crystal  symmetry  system  theory  remark  E_surf [J m-2]
BaAlSiF (100) surface  P4/nmm  4.2 Å thin film  r²SCAN+D4+SOC  -  0.84
ordered AgTe0.5S1.5 (010) surface  Cc  17.0 Å thin film  r²SCAN  -  0.28
MoPt (101) surface  P4/mmm  4.5 Å thin film  r²SCAN  -  2.21
Hf6GeAs2 (10-10) surface  P-62m  18.7 Å thin film  GGA-PBEsol  -  1.81
Mn2Fe4Co (11-20) surface  R3m  4.9 Å thin film  MEAM (force field)  -  2.03
MgRuNiGa (110) surface  F-43m  6.3 Å thin film  GGA-PBEsol  -  1.79
TiTa2Nb6 (001) surface  C2/m  20.1 Å thin film  PET-MAD-S 1.6 (machine-learned potential)  -  2.72
Zr3GeO  Cmcm  (110) surface, 13.4 Å film  LDA  doubtful: it includes the strain energy of another functional's geometry  2.13
Ta8Ru (110) surface  I4/mmm  13.8 Å thin film  r²SCAN+SOC  -  2.77
La3Bi7 (100) surface  Cmmm  9.7 Å thin film  PET-MAD-S 1.6 (machine-learned potential)  -  0.39
AuCu2  I41/amd  (001) surface, 23.0 Å film  r²SCAN  -  1.20
Pd2NiAu3Sn6 (110) surface  C2/m  8.1 Å thin film  optB86b-vdW  doubtful: it includes the strain energy of another functional's geometry  1.07
CdSn3Se4 (10-10) surface  R-3m  4.8 Å thin film  WC  doubtful: it includes the strain energy of another functional's geometry  0.37
HfCo4Ge6 (100) surface  I-42m  9.2 Å thin film  GGA-PBEsol  -  1.89
CaZrP2 (11-20) surface  R3m  3.8 Å thin film  r²SCAN+SOC  doubtful: it includes the strain energy of another functional's geometry  0.94
Mn4FeAl5 (110) surface  P4/mmm  7.9 Å thin film  r²SCAN  doubtful: it includes the strain energy of another functional's geometry  1.73
CaLaZn  I4mm  (100) surface, 9.0 Å film  HSE06  doubtful: it includes the strain energy of another functional's geometry  0.85
Sr2HfPbO6 (010) surface  P2_1/c  11.8 Å thin film  SevenNet-0+D3(BJ) (machine-learned potential)  -  1.28
Ta5Mo3  C2/m  (010) surface, 6.4 Å film  HISS  doubtful: it includes the strain energy of another functional's geometry  3.56
IrBiTe  P213  (001) surface, 16.3 Å film  HSE06  doubtful: it includes the strain energy of another functional's geometry  0.93
VMoC (11-20) surface  P3m1  4.4 Å thin film  r²SCAN+SOC  doubtful: it includes the strain energy of another functional's geometry  3.46
ferruccite (NaBF4)  -  (100) surface, 6.8 Å thin film  GGA-PBEsol  -  0.10
VTaO4 (001) surface  P2_1/c  5.0 Å thin film  HSE06  -  1.30
NaCd2InS4 (100) surface  I-42m  15.1 Å thin film  MS1  doubtful: it includes the strain energy of another functional's geometry  0.55